First-principles data

Within HSE06 with spin–orbit coupling, the AlAs$_{0.625}$P$_{0.375}$/Hg$_{0.5}$Zn$_{0.5}$S heterojunction grown on Ge(110) is found to have a hole barrier from AlAs$_{0.625}$P$_{0.375}$ into Hg$_{0.5}$Zn$_{0.5}$S of 0.513 eV, a calculated E$_g$(AlAs$_{0.625}$P$_{0.375}$) of 1.99 eV and a calculated E$_g$(Hg$_{0.5}$Zn$_{0.5}$S) of 1.57 eV.

Within r2SCAN+rVV10, the RbF(100)/Sr$_2$TiO$_4$(001) interface, lattice match 2 is found to have an interfacial work of separation of 0.313 J m⁻², a shortest interatomic distance across the interface of 2.64 Å and an interfacial dipole of -0.917 eV.

Within HSE06 with spin–orbit coupling, Ge/GaAs0.5P0.5 on GaAs(110) (remark: this method failed a lab check: barrier for electrons) is found to have an electron barrier from Ge into GaAs$_{0.5}$P$_{0.5}$ of 0.183 eV.

Within r2SCAN+rVV10 with HSE06 band edges, the WC(11$\bar{2}$0)/cubic C(110) contact, lattice match 4 (remark: this method failed a lab check: a barrier's change between two metals on one substrate) is found to have an n-type Schottky barrier of 4.10 eV and a p-type Schottky barrier of 1.20 eV.

Within r2SCAN+rVV10, a film of Ni(001) on ZrO$_2$(001) (tetragonal zirconia structure) is found to have an equilibrium interfacial distance d$_0$ of 1.57 Å.

a film of Re(0001) on LiNbO$_3$(11$\bar{2}$0) (lithium niobate type) was studied in r2SCAN+rVV10 (remark: this method failed a lab check: a work of adhesion's change between two substrates), where its interfacial work of separation equals 1.65 J m⁻², its adhesion energy W$_{ad}$ (capped at twice the metal's surface energy) equals 1.65 J m⁻² and its wetting angle θ equals 119 deg.

Within r2SCAN+rVV10, monolayer GeS on VS2 is found to have a rigid work of separation of 0.367 J m⁻², a monolayer–substrate separation of 2.99 Å, a contact work function of 5.66 eV and a VL shift on addition of the two-dimensional layer of -0.379 eV.

Within HSE06 with spin–orbit coupling, the InAs/In$_{0.25}$Al$_{0.75}$P$_{0.3125}$Sb$_{0.6875}$ heterojunction grown on InP(001) is found to have an electron barrier from InAs into In$_{0.25}$Al$_{0.75}$P$_{0.3125}$Sb$_{0.6875}$ of 1.07 eV, a hole barrier from InAs into In$_{0.25}$Al$_{0.75}$P$_{0.3125}$Sb$_{0.6875}$ of -0.166 eV, a calculated E$_g$(InAs) of 0.319 eV and a calculated E$_g$(In$_{0.25}$Al$_{0.75}$P$_{0.3125}$Sb$_{0.6875}$) of 1.22 eV.

Within r2SCAN+rVV10, the PrH$_2$(111)/GaSb(110) interface is found to have a shortest interatomic distance across the interface of 1.78 Å and an interfacial dipole of -1.43 eV.

Within r2SCAN+rVV10, Pnma CaSnO3(001) on Pbam Bi2Al4O9(010) is found to have an interfacial work of separation of 0.482 J m⁻², a shortest interatomic distance across the interface of 2.40 Å and an interfacial dipole of 0.319 eV.

Within r2SCAN with HSE06 band edges, a Ti$_5$Ge$_3$ contact on CdSe(10$\bar{1}$0) (remark: this method failed a lab check: a barrier's change between two contacts on one III–V crystal; this method failed a lab check: a barrier's change between two nitrides or other such compounds on Si or Ge) is found to have an n-type Schottky barrier of 0.129 eV and a p-type Schottky barrier of 1.29 eV.

the CaTa$_4$O$_{11}$(11$\bar{2}$0)/CaCrO$_4$(110) interface was studied in r2SCAN+rVV10, where its interfacial work of separation equals 0.864 J m⁻², its shortest interatomic distance across the interface equals 2.06 Å and its interfacial dipole equals 1.81 eV.

Within r2SCAN+rVV10, the TiN(100)/Ir(100) interface is found to have an interfacial work of separation of 3.23 J m⁻², a shortest interatomic distance across the interface of 2.15 Å and a ΔΦ (TiN relative to Ir) of -2.91 eV.

the La$_2$Si$_2$O$_7$(001)/CaCrO$_4$(110) interface was studied in r2SCAN+rVV10, where its interfacial work of separation equals 0.810 J m⁻², its shortest interatomic distance across the interface equals 2.24 Å and its interfacial dipole equals -0.652 eV.

Fm-3m Cu(100) on P42/mnm ZnSb2O6(100), fit 2 was studied in r2SCAN+rVV10 (remark: this method failed a lab check: work of separation), where its interfacial work of separation equals 1.76 J m⁻².

Within r2SCAN+rVV10 with HSE06 band edges, a BaO(100)/KDyS$_2$(10$\bar{1}$1) heterostructure (remark: 4f levels left out) is found to have a hole barrier from BaO into KDyS$_2$ of 1.56 eV and an electron barrier from KDyS$_2$ into BaO of 1.62 eV.